Computed values

r2SCAN+rVV10 gives Ag2CuCl2F (space group #36) an energy separation ΔE to the next valence band of 0.10 eV. r2SCAN gives taaffeite (Mg3BeAl8O16) an energy separation ΔE to the next valence band of 0.00 eV.